Computed values

AlGaNAs in R3m, lead incorporated on the gallium sublattice (Pb_{Ga}), 1 out of 7 | GGA-PBE (remark: doubtful) | ΔE_sub 2.68 eV
Mo2W in Fmmm, (100) face, 6.3 Å thick | GGA-PBEsol | vacuum work function 4.09 eV
chalcopyrite GaCuSe2 in I-42d, (110) face, 4.0 Å thick | GGA-PBEsol | theoretical band gap 1.92 eV; vs observed: bulk GaCuSe2 (chalcopyrite, I-42d): band gap = 1.7 eV (298 K)
L12 TiPt3 in Pm-3m, Zn substituting for Pt, 1 in 24 | GGA-PBEsol | ΔE_sub 0.88 eV
TiZr2HfN4 in P2/m, sulfur incorporated on the nitrogen sublattice (S_{N}) (next to 2 Hf, 1 Ti and 3 Zr), dopant: S, 25% | optB86b-vdW | electronic DOS in a window of about ±0.4 eV centered on the Fermi energy 0.357 states/eV per atom
Cd6SSe5 in R3, gold incorporated on the cadmium sublattice (Au_{Cd}) (site 3 of 4), 1 out of 12 | r²SCAN | theoretical widest band gap in the vicinity of the Fermi level 0.615 eV | theoretical occupied-unoccupied gap 0.000 eV
W2GeSi3 in Pm, neutral W vacancy (next to 1 Ge and 9 Si), 24-atom cell | GGA-PBEsol | average nearest-neighbor outward relaxation at the defect site -0.059 angstrom | largest displacement of a host atom 0.125 angstrom
Ga3AlTe2SeS in P3m1 | PBE+D3(BJ) | conduction-band effective mass 0.16 m_e
Ag2Cd in Immm, (001) surface, 18.0 Å film | GGA-PBEsol | electronic DOS in a window of about ±0.2 eV centered on the Fermi energy 0.309 states/eV per atom
Ga3Al5Sb7As in P1 | r²SCAN | mass per unit volume 4.635 g/cm^3 | mean NN distance 2.609 angstrom | cell parameter a 7.477 angstrom | b-axis lattice constant 8.637 angstrom | lattice parameter c 8.637 angstrom | average bond length from Sb to its 4 closest atoms 2.663 angstrom
Hf6ZrTiC2N6 in Pm, neutral C-on-N antisite (site 1 of 6), 32-atom cell, from the pure elements | r²SCAN (remark: doubtful: it includes the strain energy of another functional's geometry) | formation enthalpy 1.32 eV
GaTlSeTe in P-3m1, two-dimensional crystal, 1 ML | PET-OMat-S (machine-learned potential) (remark: doubtful: it includes the strain energy of another functional's geometry) | enthalpy of formation -0.23 eV atom⁻¹
KNa in Pm-3m | r²SCAN | theoretical band gap 0.00 eV
NbSiC2, (11-20)-oriented slab, approximately 8 Å thick, with W on the outermost Nb sites | r²SCAN | DOS at EF 0.384 states/eV per atom
Ni3S4 in Fd-3m, neutral S interstitial, 28-atom cell | GGA-PBE | largest displacement of a host atom 0.901 angstrom
MnP-type NiSi, (001) face, 8.3 Å thick | AM05 (remark: doubtful: it includes the strain energy of another functional's geometry) | E_surf 2.28 J/m2
Ta3WV2C6 in P-6 | GGA-PBEsol | enthalpy of formation -0.02 eV atom⁻¹
TiHf3La4O14 in R-3m | r²SCAN (remark: doubtful: it includes the strain energy of another functional's geometry) | enthalpy of formation -3.87 eV atom⁻¹
Ge3Si3C2 in P3m1, (11-20) face, 5.0 Å thick | GGA-PBEsol | electronic DOS in a window of about ±0.2 eV centered on the Fermi energy 0.414 states/eV per atom
Li2CdSnS4 in Pmn21, Se substituting for S (site 2 of 3), 1 in 16 | PBEsol+D3 (remark: doubtful: it includes the strain energy of another functional's geometry) | ΔE_sub 0.44 eV
AlIn2PAs2 in P3m1 | GGA-PBE | enthalpy of formation -0.31 eV atom⁻¹
Pt3IrSi4 in Pm, antimony incorporated on the silicon sublattice (Sb_{Si}) (site 4 of 4), 1 out of 16 | GGA-PBE | cell parameter a 5.607 angstrom | b-axis lattice constant 3.643 angstrom | lattice parameter c 6.050 angstrom | mean distance between the dopant and its 8 nearest neighbours 2.738 angstrom | ΔV_atom/V_atom 2.357 %
BaSrF2I2 in R-3m, (11-20) surface, 6.4 Å film | GGA-PBEsol | mean NN distance 2.832 angstrom | height difference between the highest and lowest nuclei in the film 5.440 angstrom | shortest interatomic distance d_min 2.322 angstrom
Ge2SSe in Pmc21, two-dimensional crystal, 1 ML | DFT-LDA | energy of cleavage 0.49 J/m2
CoThSi3 in I4mm, neutral cobalt vacancy defect (Vac_{Co}), 25-site supercell | GGA-PBEsol | electronic DOS in a window of about ±0.4 eV centered on the Fermi energy 0.422 states/eV per atom
Ti4CN3 in R-3m, oxygen incorporated on the nitrogen sublattice (O_{N}) (site 2 of 2), dopant: O, 8.33% | GGA-PBEsol | electronic DOS in a window of about ±0.4 eV centered on the Fermi energy 0.359 states/eV per atom
TlSe-type InTlSe2, magnesium incorporated on the thallium sublattice (Mg_{Tl}), dopant: Mg, 25% | DFT-LDA | theoretical widest band gap in the vicinity of the Fermi level 0.254 eV | theoretical occupied-unoccupied gap 0.000 eV; vs observed: undoped InTlSe2 (I4/mcm): band gap = 1.22 eV (single crystal, 300 K, indirect)
Zn2BaAs2 in Pnma, (010) face, 8.4 Å thick | HSE | EA 2.54 eV
MoPt2-type Ni2V, (100) face, 7.5 Å thick | DFT-LDA | electronic DOS in a window of about ±0.2 eV centered on the Fermi energy 1.106 states/eV per atom
K3P in P63/mmc | GGA-PBE | enthalpy of formation -0.22 eV atom⁻¹
TaC in Immm | rSCAN | theoretical band gap 0.00 eV
ZnZrHf, (110)-oriented slab, approximately 9 Å thick, with Mg on the outermost Zn sites | RPBE | electronic DOS in a window of about ±0.2 eV centered on the Fermi energy 1.050 states/eV per atom